r²SCAN predicts that rhombohedral Mn6Si3Ge (space group #160) (at 12 GPa) has a density of electronic states g(E) within roughly 0.2 eV on either side of the Fermi level of 0.600 states/eV per atom, a spin polarization P close to the Fermi level of 6.89 % and a maximum spin magnetic moment on a single atom of 1.659 μB.
HSE06+D3(BJ) gives rhombohedral PdSnBi (space group #166) a density of electronic states g(E) within roughly 0.2 eV on either side of the Fermi level of 0.380 states/eV per atom.
r²SCAN predicts that tetragonal Sr2CuO2Cl2 (SCOC) (space group #139) has a density of electronic states g(E) within roughly 0.2 eV on either side of the Fermi level of 0.120 states/eV per atom.
OFR2 predicts that orthorhombic Pb5Si4C (space group #44) (on the lattice of Sn5Si4C) has a density of electronic states g(E) within roughly 0.2 eV on either side of the Fermi level of 0.367 states/eV per atom.
PBEsol predicts that Cu3Au-type TiIr3 (at 2 GPa) has a density of electronic states g(E) within roughly 0.2 eV on either side of the Fermi level of 0.676 states/eV per atom and a mean carrier speed at the Fermi energy of 4.922 10⁵ m/s.
r²SCAN predicts that cubic MgIrRhAl (space group #216) (+3% biaxial strain in the (001) plane) has a density of electronic states g(E) within roughly 0.2 eV on either side of the Fermi level of 0.260 states/eV per atom, a mean carrier speed at the Fermi energy of 9.448 10⁵ m/s, a strain energy of 26.73 meV per atom and a mean in-plane stress (negative in compression) of 9.994 GPa.
r²SCAN gives rhombohedral ZnGeN2 (zinc germanium dinitride) (space group #166) (remark: doubtful: two programs disagree under PBEsol) a density of electronic states g(E) within roughly 0.2 eV on either side of the Fermi level of 0.123 states/eV per atom.
LDA gives trigonal IrCu4Ag (space group #156) (+3% uniaxial strain along [11-20], other dimensions held) (remark: doubtful: the average over energy may be far from the value at the Fermi level itself, and can even change the other way) a density of electronic states g(E) within roughly 0.2 eV on either side of the Fermi level of 0.519 states/eV per atom.